First-principles data

Formula  Case  Theory  Remark  Result
polar orthorhombic (Pca21) ZrO₂ with Y on 6.25% of the cation sites and compensating vacancies on 1.56% of the O sites  (111) layer biaxially strained by -2%, one Zr₃₀Y₂O₆₃ quasirandom cell, no configurational averaging  PBEsol  not checked against measurements  average clamped static dielectric constant 25.7; film k value (static, out-of-plane, fixed strain) 26.2; ε_∞ (mean) 5.42; ε_aa(0) at fixed strain, a being the long axis 21.4; static relative permittivity ε_r along the b axis at constant strain 26.7; polar-axis (c) static dielectric constant, strain-clamped 29.1
m-Hf₀.₅Zr₀.₅O₂ (space group P21/c) with substitutional Y at 6.25% and Sc at 6.25% of cation sites plus charge-compensating vacancies at 3.12% of O sites  cell and ions relaxed to zero stress, single Hf₁₄Zr₁₄Y₂Sc₂O₆₂ SQS cell  PBEsol  -  average clamped static dielectric constant 18.8; minimum principal value of the static relative permittivity tensor at fixed strain 16.0; ε_2^S (static, ε_1^S ≤ ε_2^S ≤ ε_3^S, principal values) 19.2; maximum principal value of the clamped static dielectric tensor (constant strain) 21.1
t-phase Hf₀.₅Zr₀.₅O₂ (P42/nmc) with 6.25% Sc (cation-site basis) and 1.56% compensating O vacancies (O-site basis)  coherent with the (111) plane of the polar phase at -1% biaxial strain, in its own most stable orientation, one SQS supercell (Hf₁₅Zr₁₅Sc₂O₆₃)  r2SCAN  the same calculation in r2SCAN+rVV10 missed its lab check; the tetragonal cell is distorted, and is tetragonal only on average  average clamped static dielectric constant 50.9; strain-clamped static relative permittivity normal to the film, c axis at about 55° to the normal 65.8; minimum principal value of the static relative permittivity tensor at fixed strain 19.6; ε_2^S (static, ε_1^S ≤ ε_2^S ≤ ε_3^S, principal values) 48.8; maximum principal value of the clamped static dielectric tensor (constant strain) 84.5
rutile TiO2 with 1 La for Ti and 1 V for Ti in 8 formula units  lowest arrangement found, stress-free, space group P1, the ideal rutile cell's axes a ≤ b, single domain at 0 K and fixed strain  LDA  the same calculation in r2SCAN+rVV10 missed its lab check; the rutile cell is partly reconstructed; the cell is polar, so this may be a frozen ferroelectric's response; undoped rutile TiO2 comes out much too soft  average static dielectric constant 34.9; zero-frequency relative permittivity along a 31.2; b-axis static dielectric constant 31.9; static ε_r along c 41.7
t-phase ZrO₂ (P42/nmc) with 6.25% Yb (cation-site basis) and 1.56% compensating O vacancies (O-site basis)  cell and ions relaxed to zero stress, single Zr₃₀Yb₂O₆₃ SQS cell  r2SCAN+rVV10  this method missed its lab check  average clamped static dielectric constant 40.7; minimum principal value of the static relative permittivity tensor at fixed strain 20.5; ε_2^S (static, ε_1^S ≤ ε_2^S ≤ ε_3^S, principal values) 50.3; maximum principal value of the clamped static dielectric tensor (constant strain) 51.3
polar orthorhombic (Pca21) HfO2 with Lu on 3.12% of the cation sites and Ta on 3.12% of the cation sites  stress-free, one quasi-random Hf30LuTaO64 cell  r2SCAN  -  average clamped static dielectric constant 21.9; ε_aa(0) at fixed strain, a being the long axis 19.4; static relative permittivity ε_r along the b axis at constant strain 24.0; polar-axis (c) static dielectric constant, strain-clamped 22.2
t-phase Hf₀.₅Zr₀.₅O₂ (P42/nmc) with 18.8% Fe (cation-site basis) and 4.69% compensating O vacancies (O-site basis)  cell and ions relaxed to zero stress, single Hf₁₃Zr₁₃Fe₆O₆₁ SQS cell  HSE06  the same calculation in r2SCAN+rVV10 missed its lab check; the tetragonal cell is distorted, and is tetragonal only on average  average clamped static dielectric constant 28.2; minimum principal value of the static relative permittivity tensor at fixed strain 21.5; ε_2^S (static, ε_1^S ≤ ε_2^S ≤ ε_3^S, principal values) 27.9; maximum principal value of the clamped static dielectric tensor (constant strain) 35.2
polar orthorhombic (Pca21) Hf0.5Zr0.5O2 with Y on 6.25% of the cation sites, Ge on 3.12% of the cation sites and compensating vacancies on 1.56% of the O sites  stress-free, one quasi-random Zr15Hf14Y2GeO63 cell  LDA  -  average clamped static dielectric constant 24.5; ε_aa(0) at fixed strain, a being the long axis 20.8; static relative permittivity ε_r along the b axis at constant strain 25.6; polar-axis (c) static dielectric constant, strain-clamped 27.0
t-phase ZrO₂ (P42/nmc) with 6.25% B (cation-site basis) and 1.56% compensating O vacancies (O-site basis)  cell and ions relaxed to zero stress, single Zr₃₀B₂O₆₃ SQS cell  HSE06  the same calculation in r2SCAN+rVV10 missed its lab check; the tetragonal cell is distorted, and is tetragonal only on average  average clamped static dielectric constant 29.2; minimum principal value of the static relative permittivity tensor at fixed strain 25.6; ε_2^S (static, ε_1^S ≤ ε_2^S ≤ ε_3^S, principal values) 28.9; maximum principal value of the clamped static dielectric tensor (constant strain) 33.1
polar Pca2₁ phase of HfO₂ with 12.5 cat.% Y and 12.5 cat.% Nb  cell and ions relaxed to zero stress, single Hf₂₄Y₄Nb₄O₆₄ SQS cell  r2SCAN+rVV10  -  average clamped static dielectric constant 23.6; ε_aa(0) at fixed strain, a being the long axis 20.7; static relative permittivity ε_r along the b axis at constant strain 25.7; polar-axis (c) static dielectric constant, strain-clamped 24.5
polar orthorhombic (Pca21) Hf₀.₅Zr₀.₅O₂ with Y on 6.25% of the cation sites and compensating vacancies on 1.56% of the O sites  (001) layer biaxially strained by -3%, one Hf₁₅Zr₁₅Y₂O₆₃ quasirandom cell, no configurational averaging  LDA  not checked against measurements  average clamped static dielectric constant 21.8; film k value (static, out-of-plane, fixed strain) 24.9; ε_∞ (mean) 5.27; ε_aa(0) at fixed strain, a being the long axis 18.3; static relative permittivity ε_r along the b axis at constant strain 22.1; polar-axis (c) static dielectric constant, strain-clamped 24.9
anatase polymorph of TiO₂  (001) film strained 50% of the way to the lattice of SrRuO3, space group I41/amd, the ideal anatase cell's axes a ≤ b, single domain at 0 K and fixed strain  r2SCAN+rVV10 with PBEsol's Born charges and ε∞  this method missed its lab check  average static dielectric constant 75.8; static dielectric constant ε_s normal to the film plane 26.8; zero-frequency relative permittivity along a 100; b-axis static dielectric constant 100; static ε_r along c 26.8
polar orthorhombic Hf₀.₅Zr₀.₅O₂ with Ce substituting for 6.25% of the cations  (111) layer biaxially strained by -2%, one Hf₁₅Zr₁₅Ce₂O₆₄ quasirandom cell, no configurational averaging  PBEsol  not checked against measurements  average clamped static dielectric constant 24.5; film k value (static, out-of-plane, fixed strain) 26.0; ε_∞ (mean) 5.50; ε_aa(0) at fixed strain, a being the long axis 21.3; static relative permittivity ε_r along the b axis at constant strain 26.3; polar-axis (c) static dielectric constant, strain-clamped 26.0
t-phase ZrO₂ (P42/nmc) with 18.8% Lu (cation-site basis) and 4.69% compensating O vacancies (O-site basis)  cell and ions relaxed to zero stress, single Zr₂₆Lu₆O₆₁ SQS cell  HSE06  the same calculation in r2SCAN+rVV10 missed its lab check; the tetragonal cell is distorted, and is tetragonal only on average; nearer to cubic than to tetragonal  average clamped static dielectric constant 30.8; minimum principal value of the static relative permittivity tensor at fixed strain 26.8; ε_2^S (static, ε_1^S ≤ ε_2^S ≤ ε_3^S, principal values) 31.3; maximum principal value of the clamped static dielectric tensor (constant strain) 34.3
tetragonal HfO₂ in P42/nmc with Si on 6.25% of cation sites, dopants filling adjacent cation planes in sequence, normal to b of the polar phase  supercell of Hf₃₀Si₂O₆₄, σ_ij = 0 for all components  r2SCAN+rVV10  this method missed its lab check; functionals disagree widely  average clamped static dielectric constant 51.9; minimum principal value of the static relative permittivity tensor at fixed strain 20.7; ε_2^S (static, ε_1^S ≤ ε_2^S ≤ ε_3^S, principal values) 50.8; maximum principal value of the clamped static dielectric tensor (constant strain) 84.0
polar orthorhombic (Pca21) ZrO₂ with Sr on 6.25% of the cation sites and compensating vacancies on 3.12% of the O sites  cell and ions relaxed to zero stress, single Zr₃₀Sr₂O₆₂ SQS cell  LDA  -  average clamped static dielectric constant 25.2; ε_aa(0) at fixed strain, a being the long axis 21.7; static relative permittivity ε_r along the b axis at constant strain 25.6; polar-axis (c) static dielectric constant, strain-clamped 28.4
4-formula-unit SrTiO₃ perovskite supercell with 1 Zr substituted for Ti  (111) film at -2% biaxial strain, space group P1, pseudocubic axes a ≤ b ≤ c, single domain at 0 K and fixed strain  LDA  the same calculation in r2SCAN+rVV10 missed its lab check; for one orientation of the dopants; the cell is polar, so this may be a frozen ferroelectric's response; omits the quantum motion that keeps real SrTiO3 non-polar  average static dielectric constant 163; static dielectric constant ε_s normal to the film plane 199; zero-frequency relative permittivity along a 243; b-axis static dielectric constant 172; static ε_r along c 75.5
cation–anion co-doped tetragonal ZrO₂ (P42/nmc) with Ta on 6.25% of cation sites and N on 3.12% of anion sites  cell and ions relaxed to zero stress, single Zr₃₀Ta₂O₆₂N₂ SQS cell  r2SCAN+rVV10  this method missed its lab check  average clamped static dielectric constant 50.6; minimum principal value of the static relative permittivity tensor at fixed strain 19.3; ε_2^S (static, ε_1^S ≤ ε_2^S ≤ ε_3^S, principal values) 60.4; maximum principal value of the clamped static dielectric tensor (constant strain) 72.0
perovskite modification of SrHfO₃  monodomain Pnma phase, (001) film biaxially strained by +1%, pseudocubic setting with a ≤ b, fixed-strain response at 0 K  LDA  not checked against measurements  average static dielectric constant 29.6; static dielectric constant ε_s normal to the film plane 27.6; zero-frequency relative permittivity along a 30.6; b-axis static dielectric constant 30.6; static ε_r along c 27.6
sub-stoichiometric tetragonal ZrO₂ (P42/nmc) with 3.12% uncompensated vacancies on O sites  epitaxially matched to polar-phase (111) at +2% in-plane biaxial strain, oriented to minimize its own energy, Zr₃₂O₆₂ cell  PBEsol  the same calculation in r2SCAN+rVV10 missed its lab check; the tetragonal cell is distorted, and is tetragonal only on average; functionals disagree widely; the atoms moved further after the cell was relaxed, which leaves some stress  average clamped static dielectric constant 41.2; strain-clamped static relative permittivity normal to the film, c axis at about 55° to the normal 30.8; minimum principal value of the static relative permittivity tensor at fixed strain 20.0; ε_2^S (static, ε_1^S ≤ ε_2^S ≤ ε_3^S, principal values) 38.3; maximum principal value of the clamped static dielectric tensor (constant strain) 65.3
Sc-doped monoclinic Hf₀.₂₅Zr₀.₇₅O₂ (P21/c) with Sc on 6.25% of cation sites and charge-compensating vacancies on 1.56% of O sites  cell and ions relaxed to zero stress, single Zr₂₃Hf₇Sc₂O₆₃ SQS cell  PBEsol  -  average clamped static dielectric constant 19.8; minimum principal value of the static relative permittivity tensor at fixed strain 16.5; ε_2^S (static, ε_1^S ≤ ε_2^S ≤ ε_3^S, principal values) 20.5; maximum principal value of the clamped static dielectric tensor (constant strain) 22.3
HfO₂:Al (monoclinic P21/c, 12.5 cat.% Al, compensating V_O at 3.12% of O sites, dopants sequentially filling adjacent cation planes ⊥ polar-phase c axis)  supercell of Hf₂₈Al₄O₆₂, σ_ij = 0 for all components  r2SCAN+rVV10  -  average clamped static dielectric constant 17.0; minimum principal value of the static relative permittivity tensor at fixed strain 14.4; ε_2^S (static, ε_1^S ≤ ε_2^S ≤ ε_3^S, principal values) 17.0; maximum principal value of the clamped static dielectric tensor (constant strain) 19.6
monoclinic (P21/c) ZrO2 with Ni on 6.25% of the cation sites and compensating vacancies on 3.12% of the O sites  stress-free, one quasi-random Zr30Ni2O62 cell  r2SCAN  -  average clamped static dielectric constant 19.3; minimum principal value of the static relative permittivity tensor at fixed strain 16.2; ε_2^S (static, ε_1^S ≤ ε_2^S ≤ ε_3^S, principal values) 20.1; maximum principal value of the clamped static dielectric tensor (constant strain) 21.4
monoclinic (P21/c) ZrO2 with Sr on 6.25% of the cation sites and compensating vacancies on 3.12% of the O sites  clamped to the polar phase's (001) plane at -2% biaxial strain, in its own lowest orientation, one quasi-random Zr30Sr2O62 cell  PBEsol  not checked against measurements  average clamped static dielectric constant 20.6; strain-clamped static relative permittivity normal to the film, longest cell axis out of plane and unique twofold axis in plane 17.7; ε_∞ (mean) 5.20; minimum principal value of the static relative permittivity tensor at fixed strain 17.7; ε_2^S (static, ε_1^S ≤ ε_2^S ≤ ε_3^S, principal values) 20.9; maximum principal value of the clamped static dielectric tensor (constant strain) 23.4
t-phase Hf₀.₅Zr₀.₅O₂ (P42/nmc) with 18.8% Eu (cation-site basis) and 4.69% compensating O vacancies (O-site basis)  cell and ions relaxed to zero stress, single Hf₁₃Zr₁₃Eu₆O₆₁ SQS cell  r2SCAN+rVV10  this method missed its lab check; the tetragonal cell is distorted, and is tetragonal only on average; nearer to cubic than to tetragonal  average clamped static dielectric constant 30.6; minimum principal value of the static relative permittivity tensor at fixed strain 26.9; ε_2^S (static, ε_1^S ≤ ε_2^S ≤ ε_3^S, principal values) 30.9; maximum principal value of the clamped static dielectric tensor (constant strain) 33.9
polar orthorhombic (Pca21) ZrO2 with Bi on 12.5% of the cation sites and compensating vacancies on 3.12% of the O sites  stress-free, one quasi-random Zr28Bi4O62 cell  r2SCAN+rVV10  -  average clamped static dielectric constant 28.3; ε_aa(0) at fixed strain, a being the long axis 23.5; static relative permittivity ε_r along the b axis at constant strain 28.9; polar-axis (c) static dielectric constant, strain-clamped 32.6
Al-doped monoclinic HfO₂ (P21/c) with Al on 6.25% of cation sites and charge-compensating vacancies on 1.56% of O sites  coherent with the (111) plane of the polar phase at -2% biaxial strain, in its own most stable orientation, one SQS supercell (Hf₃₀Al₂O₆₃)  LDA  not checked against measurements; the monoclinic phase is strongly distorted  average clamped static dielectric constant 20.1; ε_zz(0) at fixed strain, z along the film normal, long axis ≈55° and twofold axis ≈55° from z, z within its acute angle 19.0; ε_∞ (mean) 4.87; minimum principal value of the static relative permittivity tensor at fixed strain 14.8; ε_2^S (static, ε_1^S ≤ ε_2^S ≤ ε_3^S, principal values) 19.7; maximum principal value of the clamped static dielectric tensor (constant strain) 25.7
cation–anion co-doped tetragonal HfO₂ (P42/nmc) with Nb on 6.25% of cation sites and N on 3.12% of anion sites  cell and ions relaxed to zero stress, single Hf₃₀Nb₂O₆₂N₂ SQS cell  PBEsol  the same calculation in r2SCAN+rVV10 missed its lab check; the tetragonal cell is distorted, and is tetragonal only on average; the cell is held, and may deform if free; functionals disagree widely  average clamped static dielectric constant 33.3; minimum principal value of the static relative permittivity tensor at fixed strain 20.4; ε_2^S (static, ε_1^S ≤ ε_2^S ≤ ε_3^S, principal values) 32.4; maximum principal value of the clamped static dielectric tensor (constant strain) 47.1
polar orthorhombic (Pca21) HfO₂ with Sc on 6.25% of the cation sites and compensating vacancies on 1.56% of the O sites  (001) layer biaxially strained by -1%, one Hf₃₀Sc₂O₆₃ quasirandom cell, no configurational averaging  r2SCAN+rVV10  not checked against measurements  average clamped static dielectric constant 20.0; film k value (static, out-of-plane, fixed strain) 21.2; ε_∞ (mean) 4.70; ε_aa(0) at fixed strain, a being the long axis 17.9; static relative permittivity ε_r along the b axis at constant strain 21.0; polar-axis (c) static dielectric constant, strain-clamped 21.2
polar orthorhombic (Pca21) Hf0.5Zr0.5O2 with Mg on 3.12% of the cation sites and compensating vacancies on 1.56% of the O sites  (001) film at +1% biaxial strain, one quasi-random Zr16Hf15MgO63 cell  r2SCAN+rVV10  not checked against measurements  average clamped static dielectric constant 23.8; film k value (static, out-of-plane, fixed strain) 25.2; ε_∞ (mean) 4.82; ε_aa(0) at fixed strain, a being the long axis 20.4; static relative permittivity ε_r along the b axis at constant strain 25.8; polar-axis (c) static dielectric constant, strain-clamped 25.2
monoclinic (P21/c) Hf0.5Zr0.5O2 with La on 6.25% of the cation sites, Ga on 6.25% of the cation sites and compensating vacancies on 3.12% of the O sites  stress-free, one quasi-random Hf14Zr14La2Ga2O62 cell  LDA  -  average clamped static dielectric constant 21.2; minimum principal value of the static relative permittivity tensor at fixed strain 17.6; ε_2^S (static, ε_1^S ≤ ε_2^S ≤ ε_3^S, principal values) 22.5; maximum principal value of the clamped static dielectric tensor (constant strain) 23.5
rutile TiO₂/HfO₂ (001) superlattice  1 and 3 cation planes in turn, stress-free, space group Cmmm, the ideal rutile cell's axes a ≤ b, single domain at 0 K and fixed strain  LDA  the same calculation in r2SCAN+rVV10 missed its lab check; undoped rutile TiO2 comes out much too soft  average static dielectric constant 46.0; static ε_r normal to the layers 52.6; zero-frequency relative permittivity along a 42.6; b-axis static dielectric constant 42.6; static ε_r along c 52.6